Computed values

At the r²SCAN+D4 level, Nb5S4 (I4/m) shows an incompressibility of 147 GPa. At the r²SCAN level, SrCaPb (Pnma) shows an enthalpy of formation of -0.76 eV/atom. According to HSE06, Nb4O5 (P42/nmc) has a calculated band gap Eg of 0.87 eV. According to HSE06, MgMoN2 (P63/mmc) has a calculated band gap Eg of 1.22 eV. According to r²SCAN, Ta4GaB(110) (P4/mcc) has a γ_surf of 2.98 J m-2. According to r²SCAN, a neutral Cu vacancy defect in CuGaSeS (I212121) has a net moment change per monovacancy (ΔM_vac) of 0.00 μB. According to r²SCAN, Ti5NbC3(010) (C2/m) has a workfunction of 3.46 eV. At the HSE06 level, CuAu2AsS4 (I-42m) shows a total magnetic moment per atom of 0.00 μB/atom. At the band alignment (HSE06, as a correction to r²SCAN+rVV10) level, K2PbBe2F8(0001) (R-3m) (remark: the crystal distorts in a learned potential) shows a barrier height min(Φe, Φh) from GaAs at the HSE06 level of 1.47 eV, a VBO for holes coming from GaAs (HSE06, most stable face) of 1.47 eV and a HSE06 CBO vs. GaAs at the lowest-energy facet of 4.20 eV. At the r²SCAN level, GdCuZn2 (Cmcm) shows a total magnetic moment per atom of 1.89 μB/atom. According to r²SCAN, against HSE06's band edges, interstitial H in CaMgTi2O6 (R3) has a donor energy level below the bottom of the conduction band of 1.19 eV, an ionization energy of the deepest defect level, measured from the nearer band edge of 1.19 eV and a formation energy of interstitial H⁺ with the Fermi level at the valence band maximum (H2 gas reference) of -2.18 eV. According to r²SCAN, CuAlSnSe4 (I-4) has an enthalpy of formation of -0.61 eV/atom.